Simulation summary

[r2SCAN+rVV10] hydrogenated amorphous SiCN with 39 atomic percent hydrogen (simulated as Si₃₆N₂₂C₂₈H₅₄), reaction Si-C + NH3 → Si-NH2 + H-C of one molecule with one Si-C bond, reactant complex at a single typical site: bond length 1.9 Å, Si under attack with 1 N and 3 C neighbors, departing C with 1 H and 3 Si neighbors at 104°, 110° and 121° to the bond (remark: the glass is a bond-switching model): net atomic charge on the attacked Si (Bader) = 2.83 e, Bader charge of the leaving carbon = -2.04 e, AIM charge on the nitrogen atom from the reactant molecule = -1.33 e, QTAIM charge of the transferred H atom = 0.42 e
[r2SCAN+rVV10] amorphous Si₃₆O₇₅H₆ cell representing SiO₂ with one OH per six silicon atoms, reaction Si-OH + H2O → Si-OH + H2O of one molecule with one Si-OH bond, at one 1.62 Å bond picked for a low product, with the attacked Si bonded to 4 O, and the leaving O to 1 H and 1 Si at an angle of 116° to the bond, in the product (remark: the glass is a bond-switching model): net atomic charge on the attacked Si (Bader) = 3.26 e, AIM charge on the oxygen atom from the reactant molecule = -1.50 e
[r2SCAN+rVV10] a-Si₂N₂O, reaction Si-N + H2 → Si-H + H-N of one molecule with one Si-N bond, at one 1.73 Å bond picked as typical, with the attacked Si bonded to 1 O and 3 N, and the leaving N to 3 Si at angles of 86° and 119° to the bond, in the product (remark: a learned potential made the glass; the attacked bond doesn't fully break): net atomic charge on the attacked Si (Bader) = 3.05 e, Bader charge of the leaving nitrogen = -2.03 e, Bader effective charge of the attacking H atom from the molecule = -0.70 e, QTAIM charge of the transferred H atom = 0.45 e
[r2SCAN+rVV10] organosilicate glass (SiCOH) in porous form (methyl:Si = 2:3, cell formula Si₂₇C₁₈O₄₅H₅₄), reaction Si-CH3 + HF → Si-F + CH4 of one molecule with one Si-CH3 bond, at one 1.84 Å bond picked for a low transition state, with the attacked Si bonded to O at 1.62, O at 1.62, O at 1.63 and C at 1.84 Å, and the leaving C to H at 1.09, H at 1.09, H at 1.10 and Si at 1.84 Å at angles of 110°, 111° and 111° to the bond, with the molecule beside it, before it reacts (remark: the glass is a bond-switching model): net atomic charge on the attacked Si (Bader) = 3.15 e, Bader charge of the leaving carbon = -0.78 e, AIM charge on the fluorine atom from the reactant molecule = -0.80 e, QTAIM charge of the transferred H atom = 0.76 e
[r2SCAN+rVV10] SiO₂ (amorphous, densified), reaction Si-O + HF → Si-F + H-O of one molecule with one Si-O bond, product of attack on Si with 4 O ligands, at one bond of length 1.65 Å selected for a low TS, leaving O attached to 2 Si at 123° relative to the bond (remark: the glass is a bond-switching model): net atomic charge on the attacked Si (Bader) = 3.28 e, Bader charge of the leaving oxygen = -1.46 e, AIM charge on the fluorine atom from the reactant molecule = -0.86 e, QTAIM charge of the transferred H atom = 0.66 e
[r2SCAN+rVV10] hydrogenated amorphous silicon carbide (SiC:H) with 42% H (modelled as Si40C44H60), reaction Si-CH3 + H2 → Si-H + CH4 of one molecule with one Si-CH3 bond, at one 1.86 Å bond picked as typical, with the attacked Si bonded to 4 C, and the leaving C to 3 H and 1 Si at angles of 107°, 113° and 114° to the bond, with the molecule beside it, before it reacts (remark: the glass is a bond-switching model): net atomic charge on the attacked Si (Bader) = 2.75 e, Bader charge of the leaving carbon = -0.72 e, Bader effective charge of the attacking H atom from the molecule = 0.00 e, QTAIM charge of the transferred H atom = -0.01 e
[r2SCAN+rVV10] amorphous SiBCN network in which 8% of the atoms are hydrogen (simulation cell Si₂₈B₂₄N₅₄C₈H₁₀), reaction Si-N + NH3 → Si-NH2 + H-N of one molecule with one Si-N bond, at one 1.84 Å bond picked for a low transition state and for a low product, with the attacked Si bonded to 4 N, and the leaving N to 3 Si at angles of 108° and 129° to the bond, with the molecule beside it, before it reacts (remark: the glass is a bond-switching model): net atomic charge on the attacked Si (Bader) = 3.07 e, Bader charge of the leaving nitrogen = -2.27 e, AIM charge on the nitrogen atom from the reactant molecule = -1.35 e, QTAIM charge of the transferred H atom = 0.46 e
[r2SCAN+rVV10] organosilicate glass (SiCOH) with CH2 as a quarter of its bridges (modelled as Si32C16O48H32), reaction Si-C + NH3 → Si-NH2 + H-C of one molecule with one Si-C bond, at one 1.87 Å bond picked as typical, with the attacked Si bonded to 2 O and 2 C, and the leaving C to 2 H and 2 Si at angles of 108°, 108° and 120° to the bond, before the molecule comes (remark: the glass is a bond-switching model): net atomic charge on the attacked Si (Bader) = 3.03 e, Bader charge of the leaving carbon = -1.44 e
[r2SCAN+rVV10] silicon-rich amorphous SiN:H network in which H makes up 13% of the atoms (Si₅₂N₅₆H₁₆ cell), reaction Si-N + NH3 → Si-NH2 + H-N of one molecule with one Si-N bond, at one 1.78 Å bond picked as typical, with the attacked Si bonded to 3 N and 1 Si, and the leaving N to 3 Si at angles of 116° and 122° to the bond, with the molecule beside it, before it reacts (remark: the glass is a bond-switching model): net atomic charge on the attacked Si (Bader) = 2.29 e, Bader charge of the leaving nitrogen = -2.29 e, AIM charge on the nitrogen atom from the reactant molecule = -1.25 e, QTAIM charge of the transferred H atom = 0.41 e
[r2SCAN+rVV10] amorphous organosilicate dielectric (SiCOH) averaging 0.33 methyl groups per silicon atom (simulated as Si₃₀C₁₀O₅₅H₃₀), reaction Si-CH3 + NH3 → Si-NH2 + CH4 of one molecule with one Si-CH3 bond, initial state with the molecule next to the bond, one site chosen for a low-lying TS, bond length 1.84 Å, attacked Si neighbors: 3 O + 1 C, leaving C neighbors: 3 H + 1 Si, angles to the bond: 107°, 113°, 114° (remark: the glass is a bond-switching model): net atomic charge on the attacked Si (Bader) = 3.15 e, Bader charge of the leaving carbon = -0.80 e, AIM charge on the nitrogen atom from the reactant molecule = -1.21 e, QTAIM charge of the transferred H atom = 0.41 e
[r2SCAN+rVV10] a-SiOₓ (x = 1.75, Si₄₀O₇₀ model), reaction Si-O + NH3 → Si-NH2 + H-O of one molecule with one Si-O bond, unreacted host alone, at one 1.63 Å bond selected for a low saddle-point energy, between the attacked Si (bonded to 4 O) and the leaving O (bonded to 2 Si, bond angle 140°) (remark: the glass is a bond-switching model): net atomic charge on the attacked Si (Bader) = 3.27 e, Bader charge of the leaving oxygen = -1.63 e
[r2SCAN+rVV10] H-free amorphous silicon oxycarbide with 9 at.% C (Si₄₂C₁₀O₆₄ model), reaction Si-C + H2O → Si-OH + H-C of one molecule with one Si-C bond, at one 1.94 Å bond picked for a low transition state, with the attacked Si bonded to 3 O and 1 C, and the leaving C to 4 Si at angles of 106°, 110° and 114° to the bond, in the product (remark: the glass is a bond-switching model): net atomic charge on the attacked Si (Bader) = 3.24 e, Bader charge of the leaving carbon = -2.12 e, AIM charge on the oxygen atom from the reactant molecule = -1.47 e, QTAIM charge of the transferred H atom = 0.01 e
[r2SCAN+rVV10] 7 at.% F-doped silica glass (SiOF) modeled as Si₃₆F₈O₆₈, reaction Si-F + HF → Si-F + HF of one molecule with one Si-F bond, at one 1.58 Å bond picked for a low transition state, with the attacked Si bonded to F at 1.58, O at 1.60, O at 1.61 and O at 1.61 Å, and the leaving F to Si at 1.58 Å, the 2nd of 2 such, before the molecule comes (remark: the glass is a bond-switching model): net atomic charge on the attacked Si (Bader) = 3.28 e, Bader charge of the leaving fluorine = -0.85 e
[r2SCAN+rVV10] amorphous SiOCN network in which 11% of the atoms are hydrogen (simulation cell Si₄₀O₄₀N₁₈C₁₀H₁₄), reaction Si-C + H2 → Si-H + H-C of one molecule with one Si-C bond, at one 1.83 Å bond picked as typical, with the attacked Si bonded to 1 O, 1 N and 2 C, and the leaving C to 4 Si at angles of 105°, 107° and 117° to the bond, with the molecule beside it, before it reacts (remark: the glass is a bond-switching model): net atomic charge on the attacked Si (Bader) = 2.99 e, Bader charge of the leaving carbon = -2.84 e, Bader effective charge of the attacking H atom from the molecule = -0.01 e, QTAIM charge of the transferred H atom = 0.01 e
[r2SCAN+rVV10] a-Zn₂SiO₄, reaction Si-O + H2O → Si-OH + H-O of one molecule with one Si-O bond, at one 1.62 Å bond picked as typical, with the attacked Si bonded to 4 O, and the leaving O to 1 Si and 2 Zn at angles of 120° and 141° to the bond, in the product (remark: a learned potential made the glass; other bonds change too; the attacked bond doesn't fully break): net atomic charge on the attacked Si (Bader) = 3.26 e, Bader charge of the leaving oxygen = -1.49 e, AIM charge on the oxygen atom from the reactant molecule = -1.36 e, QTAIM charge of the transferred H atom = 0.68 e
[r2SCAN+rVV10] hydrogenated amorphous SiCN with 21 atomic percent hydrogen (simulated as Si₄₆N₃₂C₂₆H₂₈), reaction Si-C + H2O → Si-OH + H-C of one molecule with one Si-C bond, at one 1.91 Å bond picked for a low product, with the attacked Si bonded to 2 N and 2 C, and the leaving C to 1 H and 3 Si at angles of 84°, 114° and 122° to the bond, in the product (remark: the glass is a bond-switching model): net atomic charge on the attacked Si (Bader) = 3.09 e, Bader charge of the leaving carbon = -1.42 e, AIM charge on the oxygen atom from the reactant molecule = -1.48 e, QTAIM charge of the transferred H atom = 0.02 e
[r2SCAN+rVV10] phosphosilicate glass with one P to eight Si (modelled as Si32P4O74), reaction Si-O + HBr → Si-Br + H-O of one molecule with one Si-O bond, at one 1.61 Å bond picked as typical, with the attacked Si bonded to 4 O, and the leaving O to 2 Si at an angle of 162° to the bond, at the transition state (remark: the glass is a bond-switching model; the attacked bond doesn't fully break): net atomic charge on the attacked Si (Bader) = 3.16 e, Bader charge of the leaving oxygen = -1.50 e, AIM charge on the bromine atom from the reactant molecule = -0.68 e, QTAIM charge of the transferred H atom = 0.67 e
[r2SCAN+rVV10] amorphous SiN:H containing 20 at.% hydrogen (modeled as Si₄₄N₆₂H₂₆), reaction Si-N + HF → Si-F + H-N of one molecule with one Si-N bond, at one 1.78 Å bond picked for a low transition state, with the attacked Si bonded to 4 N, and the leaving N to 1 H and 2 Si at angles of 112° and 133° to the bond, in the product (remark: the glass is a bond-switching model; the attacked bond doesn't fully break): net atomic charge on the attacked Si (Bader) = 3.06 e, Bader charge of the leaving nitrogen = -1.67 e, AIM charge on the fluorine atom from the reactant molecule = -0.88 e, QTAIM charge of the transferred H atom = 0.46 e
[r2SCAN+rVV10] borophosphosilicate glass with three B and two P to 14 Si (modelled as Si28B6P4O75), reaction Si-O + HF → Si-F + H-O of one molecule with one Si-O bond, at one 1.61 Å bond picked as typical, with the attacked Si bonded to 4 O, and the leaving O to 2 Si at an angle of 150° to the bond, before the molecule comes (remark: the glass is a bond-switching model): net atomic charge on the attacked Si (Bader) = 3.27 e, Bader charge of the leaving oxygen = -1.63 e
[r2SCAN+rVV10] a-SiOₓ (x = 1.5, Si₄₄O₆₆ model), reaction Si-O + HF → Si-F + H-O of one molecule with one Si-O bond, at one 1.65 Å bond picked for a low transition state, with the attacked Si bonded to 3 O and 1 Si, and the leaving O to 2 Si at an angle of 136° to the bond, before the molecule comes (remark: the glass is a bond-switching model): net atomic charge on the attacked Si (Bader) = 2.42 e, Bader charge of the leaving oxygen = -1.64 e